Computed values

- RhAlCu$_4$ in P4/mmm: GGA-PBEsol lowest optical phonon at the zone centre (negative if imaginary) 131.1 cm⁻¹
- In$_3$Al$_2$P$_4$Sb in Imm2, +1.6% uniaxial strain along [100]: HSE lattice constant a 4.192 Å, lattice constant b 4.150 Å, lattice constant c 29.07 Å, density 4.229 g/cm³, mean distance to the nearest neighbour 2.498 Å, shortest distance from In to its first shell of neighbours 2.552 Å
- B$_3$PAsSb in P3m1, at 2 GPa: PET-MAD-S 1.6 (machine-learned potential) lowest optical phonon at the zone centre (negative if imaginary) 100.8 cm⁻¹, mean lattice thermal conductivity at 300 K 201.9 W/(m K), lattice thermal conductivity across the c axis at 300 K 249.8 W/(m K), lattice thermal conductivity along the c axis at 300 K 106.1 W/(m K), mean lattice thermal conductivity at 300 K with a single isotope of each element 234.5 W/(m K)
- SrO$_2$ in Cmcm, +0.75% uniaxial strain along [001]: GGA-PBEsol calculated smallest direct gap 2.965 eV
- HfZrSnS$_6$ in Cm, +2% biaxial strain in the (001) plane, other dimensions held: rVV10 (remark: without LO-TO splitting) highest zone-center phonon 312 cm-1
- Mn2GeS4 in I-42m, on the lattice of Mn2GeSe4: GGA-PBEsol (remark: without LO-TO splitting) highest zone-center phonon 336 cm-1
- InAl2GaAsP3 in Pm: PET-MAD-S 1.6 (machine-learned potential) volume 22 Å³/atom
- CsYO$_2$ in R$\bar{3}$m: PET-MAD-S 1.6 (machine-learned potential) elastic constant C44 25.23 GPa, Poisson's ratio (Hill average) 0.268, longitudinal speed of sound in a polycrystal 5.015 km/s, transverse speed of sound in a polycrystal 2.824 km/s, elastic Debye temperature 353.4 K